A neutral v_Hf center (8-fold site) in Hf5Pt3 intermetallic [P63/mcm, #193] (periodic cell with 32 atoms) was studied in PBEsol, where its density of states within about 0.4 eV of the Fermi level equals 0.866 states/eV per atom.

A neutral Fe_Pd center (10-fold site) in iron palladium antimonide (FePd5Sb) [P4/mmm, #123] (periodic cell with 28 atoms) was studied in r²SCAN, where its density of states within about 0.4 eV of the Fermi level equals 0.429 states/eV per atom, its spin polarisation near the Fermi level equals 1.24 %, its net spin moment of the cell equals 2.062 μB and its largest spin moment on one atom equals 3.698 μB.

Within PBEsol, a neutral v_Ag center in Ti3AgAl4 intermetallic [P2/m, #10] (periodic cell with 32 atoms) is found to have a density of states within about 0.4 eV of the Fermi level of 0.756 states/eV per atom.

Within r2SCAN+SOC, HfNb2Mo8 intermetallic [C2/m, #12] is found to have a density of states within about 0.4 eV of the Fermi level of 0.569 states/eV per atom.